Formula; Space group; Case; lab value; Functional; Result
InCsI3; R-3; -0.75% biaxial strain in the (0001) plane; -; DFT-PBEsol; "cell length a 8.458 angstrom; unit-cell parameter c 20.96 angstrom; mass density 4.822 g/cm³; mean nearest-neighbour (NN) spacing 3.203 angstrom; distance from cesium to the closest atom in its first coordination shell 4.032 angstrom; longest center-to-vertex distance in the Cs coordination polyhedron 4.426 angstrom"
Rh; Fm-3m; +1.2% uniaxial strain along [111]; "unstrained Rh (Fm-3m): density = 12.41 g/cm³ (wrought metal); unstrained Rh (fcc, Fm-3m): a = 3.8 Å (298 K)"; DFT-r2SCAN; "cell length a 3.809 angstrom; mass density 12.37 g/cm³; mean nearest-neighbour (NN) spacing 2.680 angstrom; distance from rhodium to the closest atom in its first coordination shell 2.680 angstrom; longest center-to-vertex distance in the Rh coordination polyhedron 2.706 angstrom; average transverse strain -0.235 %"
Sn2CaS3; P-3m1; at 3 GPa; -; DFT-HSE06; "cell length a 4.029 angstrom; unit-cell parameter c 9.961 angstrom; mass density 4.432 g/cm³; mean nearest-neighbour (NN) spacing 2.842 angstrom; distance from calcium to the closest atom in its first coordination shell 2.819 angstrom; longest center-to-vertex distance in the Ca coordination polyhedron 2.819 angstrom"
Mg4Sc6HfZr; I4/mmm; +1% biaxial strain in the (001) plane; -; DFT-r2SCAN; "cell length a 4.658 angstrom; unit-cell parameter c 26.19 angstrom; mass density 3.721 g/cm³; mean nearest-neighbour (NN) spacing 3.171 angstrom; distance from magnesium to the closest atom in its first coordination shell 3.180 angstrom; longest center-to-vertex distance in the Mg coordination polyhedron 3.294 angstrom"